Simulation summary

Ga-Sn-Bi compound GaSn3Bi in P21/m | r2SCAN+rVV10 | energy of formation: 0.1 eV per atom
NbSb3O8 in P1 | HSE06 | energy of formation: -1.7 eV per atom